Calculated properties

Q: What does transition-state theory on r²SCAN+rVV10 give for a single S atom on suspended monolayer h-BN with a tetravacancy formed by removing one N and its three nearest neighbours, its 6 edge atoms substituted by O (remark: not checked against measurements; a lower path may be missing; the atom probably desorbs more easily than it passes; rough, by a factor of ten or more; no tunnelling)?
A: The log10 of the rate constant in s⁻¹ for crossing the barrier through the sheet from the landing site at 25 °C is -4.1, the log10 of the pre-exponential factor in s⁻¹ for permeation through the sheet starting where the guest lands, 25 °C is 10.9, the log10 of the rate constant in s⁻¹ for crossing the barrier through the sheet from the landing site at 400 °C is 4.3 and the log10 of the pre-exponential factor in s⁻¹ for permeation through the sheet starting where the guest lands, 400 °C is 11.0.

Task: estimate the PBE0-D3(BJ)//ωB97X-D3(BJ) result for the homogeneous gas reaction in which ScCl3 and Ga(CH3)3 swap ligands to yield Sc(CH3)Cl2 and Ga(CH3)2Cl (remark: not checked against measurements).
Answer: 298 K reaction enthalpy 65.3 kJ/mol

Task: estimate the r²SCAN result for an In atom (bonded to 5 O at 2.10 to 2.18 Å) in amorphous multicomponent oxide with In, Ga and Zn cations in a mole ratio of 2:1:2 (defect-free, quenched sample 7) (remark: such values missed their lab check, which had only other elements; a learned potential made the glass).
Answer: ¹¹⁵In NMR quadrupolar coupling parameter C_Q 160 MHz and asymmetry parameter of the nuclear quadrupole interaction 0.22

Task: estimate the r²SCAN on HSE06 geometries result for Hg on Ga's site in beta-Ga2O3 (C2/m) (charge +1, spin 1, on the Ga site with 6 O at a mean 2.00 Å, about Cs symmetry, nucleus: O with 3 Ga at 1.89 to 2.13 Å and 1 Hg at 2.14 Å, 2.14 Å from the atom with the most spin).
Answer: ¹⁷O quadrupole coupling constant -4.02 MHz and atomic spin population (Voronoi partitioning) 0.252 electrons

Q: What does harmonic transition-state theory on optB88-vdW//rev-vdW-DF2 give for AlH2(CH3)* → AlH2* + CH3* on the Al/Cu-terminated θ-CuAl2(101) surface (remark: the same calculation in rev-vdW-DF2 missed its lab check on barriers)?
A: The decadic logarithm of the forward rate coefficient in s⁻¹ at 200 °C is 6.6, the decadic logarithm of the forward rate coefficient in s⁻¹ at 300 °C is 7.6, the decadic logarithm of the forward rate coefficient in s⁻¹ at 400 °C is 8.4, the log10 of the site-normalized backward rate constant in s⁻¹ at unit coverages, 300 °C is 9.2 and the base-10 logarithm of the reactive sticking coefficient at 300 °C is 0.0.

Task: estimate the result of a mean-field microkinetic model on optB88-vdW//rev-vdW-DF2 (worse than guessing on published processes) for thermal ALD of Ni2Si on Ni-terminated δ-Ni2Si(100) (axes b < a < c) from Ni(Me-amd)2, then SiH3Cl (doses: 10 Pa for 2 s then 100 Pa for 10 s, with 5 s purges, Me-amd: N,N'-dimethylacetamidinate) (remark: this model missed its lab check; growth from the precursor alone may be false; the precursor already loosens a ligand as it lands; the model has no sink for the precursor's carbon, so any that stays limits growth; saturation is unsure, as dense layers rebuild the surface; unlimited, CVD-like growth from an endless supply of gas, off the film's composition).
Answer: net growth per cycle (GPC) of Ni at 100 °C 500 atoms/nm² and net growth per cycle (GPC) of Si at 100 °C 4.9 atoms/nm²

Q: What does RPBE//rev-vdW-DF2 give for Si3H8 adsorbed on the PF3-precovered Si-terminated Mo3Si(110) surface (3.7 PF3/nm²) (1.35 nm² cell) (remark: the same calculation in rev-vdW-DF2 missed its lab check on clean surfaces; the layer rearranges into a higher form than its reference, and a lower one may exist; it may split as it lands)?
A: The ΔE_ads relative to the clean surface (positive = weaker adsorption) is 1.50 eV.

Task: estimate the rev-vdW-DF2 result for an ordered monolayer of the thiol C11H24S (R-SH → RS* + H*, R = undecyl, H* on a surface anion) on adsorbate-free wurtzite-structure ZnO(10-10) (3.98 molecules per nm², 2 per cell) (remark: not checked against measurements).
Answer: average reaction energy per adsorbate (uncoated surface and gas as reference, negative = favourable) -2.67 eV and ΔE_rxn per unit area (vs uncoated surface + gas, negative if exothermic) -10.6 eV/nm²

Q: What does HSE06 on r²SCAN geometries give for a Ga atom (bonded to 4 O; 3.42 Å from the defect) at interstitial H (charge -1; as a hydroxyl; nearest metals Zn at 2.4 Å, Zn at 2.4 Å, Zn at 2.6 Å, Zn at 2.7 Å and Zn at 3.2 Å) in amorphous oxide of Ga and Zn in the atomic ratio 1:1 (remark: such values missed their lab check; a learned potential made the glass; metals trap two of the electrons; includes a lasting rearrangement of the glass)?
A: The C_Q(⁷¹Ga) is 16.7 MHz.

Task: estimate the r²SCAN+rVV10 result for the band of the umbrella of CH3 bonded to Si (one mode per cell) at the reacting site after the step SiH3CH3(g) → SiH2CH3* + H* (at the two atoms of one dimer (bare Si and bare Si)) on clean Si0.25Ge0.75(001)-2×1 (2.5 nm² cell) (remark: not checked against measurements; the product may have lower forms).
Answer: infrared band strength per cell for out-of-plane polarisation 0.3 km/mol

Task: estimate the r²SCAN result for Mo incorporated on the Al sublattice (Mo_Al) in AuAl2 (Fm-3m).
Answer: Bader charge on Mo 0.73 e, μ(Mo) 0.86 Bohr magnetons, relaxation volume 2.4 Å³, shortest Mo-Au interatomic distance 2.63 Å and shortest Mo-Al interatomic distance 2.99 Å

Task: estimate the HSE06 ΔSCF result for a Hf atom (bonded to 1 H at 1.99 Å and 7 O at 2.07 to 2.39 Å; bonded to the added H; 4.2 Å into the monoclinic HfO2 from the interface) at interstitial H (charge -1; 4.5 Å into the monoclinic HfO2 from the interface) in a stack of m-HfO2(001) on a-SiO2 (remark: atoms' shifts narrowly missed their lab check; one small model of the interface; the frozen core made Hf's shifts 21% too large in test molecules).
Answer: Hf 4f core-level shift (CLS) referenced to the mean binding energy within the m-HfO2 in the absence of the defect -0.51 eV

Task: estimate the rev-vdW-DF2//r²SCAN+rVV10 result for the etch step (*Ge)SiH2F + HF(g) + H2O(g) → *GeH + H2O(g) + SiH2F2(g) (HF breaking the last Si-Ge back bond, with H2O as the proton's relay) on slab of Ge(111) whose top-layer atoms are each capped with one H (1.25 nm² cell) (remark: not checked against measurements).
Answer: ΔE_ads of the co-adsorbed reactant pair (negative if favorable) -0.71 eV, ΔE_rxn with reactants and products at infinite separation -1.03 eV, reaction energy from separated reactants to adsorbed products -1.41 eV and energy cost of releasing both volatile products from the surface into the gas phase 0.38 eV

Task: estimate the PBEsol ΔSCF on r²SCAN+rVV10 geometries result for a surface Mg atom (bonded to 5 O; 2.2 Å below the adsorbate-free surface's top heavy atom) beside intact adsorbed SiHCl3 on clean MgO(100) (coverage 0.71 per nm²) (remark: its lab check passed, but had no case like this; its calibration, in a metal, may not carry over; a bond of the surface opens).
Answer: Mg 2p3/2 core-level binding energy (CLBE, from the surface's pre-adsorption vacuum level, aligned to one measured peak) 53.46 eV

Q: What does GGA-PBEsol give for CoAl (Pm-3m) (under a constant hydrostatic pressure of 8 GPa, in tension along [111], other stresses relaxed, stress and strain counted from the hydrostatic state) (remark: not checked against measurements)?
A: The ideal tensile strength (first maximum of the true stress) is 34.9 GPa and the engineering strain at the peak of the tensile stress–strain curve is 25 %.

Task: estimate the r²SCAN ΔSCF on r²SCAN+rVV10 geometries result for a surface Zr atom (bonded to 6 O, and to N of the adsorbate; 1.6 Å below the adsorbate-free surface's top heavy atom) beside intact adsorbed NH3 on hydroxylated m-ZrO2(-111) slab with 4.5 bridge-bonded OH per nm² of surface (coverage 0.75 per nm²) (remark: its lab check passed, but had no case like this; its calibration, in a metal, may not carry over; a bond of the surface opens; less sure for a transition metal in a compound).
Answer: Zr 3d5/2 core-level binding energy (CLBE, from the surface's pre-adsorption vacuum level, aligned to one measured peak) 185.78 eV